Calculated properties

Task: estimate the PBEsol on HSE06 geometries result for a boron interstitial defect in zincblende SiGe (an ordered alloy, charge 0, spin 1/2, about Cs symmetry, nucleus: Si with 4 Ge at 2.37 to 2.40 Å, 5.5 Å from the atom with the most spin, mean of 2 alike) (remark: this charge is never the stable one).
Answer: atomic spin population (Voronoi partitioning) 0.014 electrons

Task: estimate the HSE06 result for a fluorine interstitial defect neighboring a hydrogen interstitial defect in cubic diindium trioxide (charge +1, spin 1/2, about C1 symmetry, nucleus: F with 3 In at 2.14 to 2.40 Å and 1 O at 2.43 Å, part of the defect, 4.72 Å from the atom with the most spin) (remark: the defect's images may have set the spin's place).
Answer: atomic spin population (Voronoi partitioning) 0.021 electrons and p-orbital spin population in the atom's PAW sphere 0.021 electrons

Q: What does r2SCAN on HSE06 geometries give for a substitutional magnesium impurity in cubic diamond (carbon) (charge +1, spin 3/2, about Td symmetry, nucleus: C with 4 C at 1.52 to 1.54 Å, 3.69 Å from the atom with the most spin, mean of 12 alike)?
A: The atomic spin population (Voronoi partitioning) is 0.011 electrons.

Q: What does PBEsol on HSE06 geometries give for a vacant carbon site in 3C-carborundum (3C polytype, charge +1, spin 1/2, about Cs symmetry, nucleus: Si with 3 C at 1.86 to 1.90 Å, 3.22 Å from the atom with the most spin, mean of 2 alike) (remark: not a gapped ground state in this method)?
A: The atomic spin population (Voronoi partitioning) is 0.065 electrons.

Task: estimate the HSE06 result for a substitutional aluminum impurity neighboring a nickel interstitial defect in elemental silicon-I (charge 0, spin 1/2, about Cs symmetry, nucleus: Si with 4 Si at 2.34 to 2.45 Å and 1 Ni at 2.38 Å, 2.38 Å from the atom with the most spin, mean of 2 alike).
Answer: atomic spin population (Voronoi partitioning) -0.005 electrons, s-projected spin magnetization within the atom's PAW sphere -0.002 electrons, p-orbital spin population in the atom's PAW sphere -0.006 electrons and d contribution to the site's PAW-sphere spin magnetisation 0.003 electrons

Q: What does PBEsol on HSE06 geometries give for a nitrogen dopant on an oxygen site in cassiterite (tin(IV) oxide) (charge 0, spin 1/2, about C2v symmetry, nucleus: Sn with 5 O at 2.03 to 2.07 Å and 1 N at 2.10 Å, 2.1 Å from the atom with the most spin)?
A: The atomic spin population (Voronoi partitioning) is -0.004 electrons.

Q: What does DD-PBE0 on HSE06 geometries give for Al on Hf's site next to interstitial H in monoclinic HfO2 [P21/c] (charge -1, spin 1/2, about C1 symmetry, nucleus: Hf with 7 O at 2.05 to 2.24 Å, 3.43 Å from the atom with the most spin) (remark: this charge is never the stable one)?
A: The atomic spin population (Voronoi partitioning) is 0.030 electrons.

Task: estimate the r2SCAN on HSE06 geometries result for Ag on Si's site in alpha-quartz SiO2 [P3221] (charge -2, spin 1/2, about C2 symmetry, nucleus: O with 1 Si at 1.56 Å and 1 Ag at 1.99 Å, 1.99 Å from the atom with the most spin, mean of 2 alike).
Answer: atomic spin population (Voronoi partitioning) 0.115 electrons

Task: estimate the HSE06 result for a carbon dopant on a silicon site neighboring a hydrogen interstitial defect in β-trisilicon tetranitride (charge 0, spin 1/2, about Cs symmetry, nucleus: Si with 4 N at 1.72 to 1.80 Å, 2.93 Å from the atom with the most spin, mean of 2 alike) (remark: this charge is never the stable one).
Answer: atomic spin population (Voronoi partitioning) 0.022 electrons, s-projected spin magnetization within the atom's PAW sphere 0.004 electrons, p-orbital spin population in the atom's PAW sphere 0.007 electrons and d contribution to the site's PAW-sphere spin magnetisation 0.003 electrons

Task: estimate the PBEsol on HSE06 geometries result for a vacant hafnium site neighboring a hydrogen interstitial defect in zircon-type hafnium(IV) silicate (charge 0, spin 1/2, about C1 symmetry, nucleus: Si with 4 O at 1.60 to 1.70 Å, 1.7 Å from the atom with the most spin) (remark: this charge is never the stable one).
Answer: atomic spin population (Voronoi partitioning) -0.006 electrons

Q: What does r2SCAN on HSE06 geometries give for a carbon dopant on an oxygen site neighboring a vacant oxygen site in beta-gallium sesquioxide (charge +1, spin 1/2, on the O site with 3 Ga at a mean 1.91 Å and the O site with 4 Ga at a mean 2.01 Å, about Cs symmetry, nucleus: C with 3 Ga at 1.91 to 1.94 Å, part of the defect and with the most spin) (remark: this charge is never the stable one)?
A: The atomic spin population (Voronoi partitioning) is 0.835 electrons.

Q: What does PBEsol on HSE06 geometries give for a vacancy of Ga in zinc-blende GaAs [F-43m] (charge -2, spin 1/2, about C3v symmetry, nucleus: As with 3 Ga at 2.45 to 2.46 Å, with the most spin) (remark: sensitive to the k-mesh)?
A: The atomic spin population (Voronoi partitioning) is 0.338 electrons.

Task: estimate the DD-PBE0 on HSE06 geometries result for a lanthanum dopant on a zirconium site in hafnium zirconate [Pc] (polar orthorhombic phase, Hf and Zr in alternate (001) planes, charge 0, spin 1/2, about C1 symmetry, nucleus: Hf with 7 O at 2.01 to 2.34 Å, 2.08 Å from the atom with the most spin) (remark: a lower, rearranged state exists).
Answer: atomic spin population (Voronoi partitioning) -0.011 electrons

Q: What does HSE06 give for a vacancy of Ge next to interstitial O in diamond-cubic Ge [Fd-3m] (at the measured lattice, charge -1, spin 1/2, about Cs symmetry, nucleus: Ge with 4 Ge at 2.46 to 2.55 Å, 5.55 Å from the atom with the most spin) (remark: probably depends on the cell's size; sensitive to the k-mesh)?
A: The atomic spin population (Voronoi partitioning) is 0.060 electrons, the s-projected spin magnetization within the atom's PAW sphere is 0.010 electrons, the p-orbital spin population in the atom's PAW sphere is 0.021 electrons and the d contribution to the site's PAW-sphere spin magnetisation is 0.001 electrons.

Q: What does DD-PBE0 on HSE06 geometries give for a vacant gallium site in zincblende gallium monophosphide (charge 0, spin 3/2, about Td symmetry, nucleus: Ga with 4 P at 2.36 to 2.37 Å, 5.98 Å from the atom with the most spin, mean of 12 alike)?
A: The atomic spin population (Voronoi partitioning) is 0.006 electrons.

Task: estimate the r2SCAN on HSE06 geometries result for interstitial W in wurtzite GaN [P63mc] (charge +3, spin 1/2, about Cs symmetry, nucleus: W with 5 N at 1.97 to 2.49 Å and 1 Ga at 2.40 Å, part of the defect and with the most spin).
Answer: atomic spin population (Voronoi partitioning) 0.828 electrons